First-principles data

We ran SevenNet-0 (machine-learned potential) on the (100) surface of YSc2Sb3 (I4/mmm) (8.4 Å film) and found that its surface energy is 0.91 J/m2.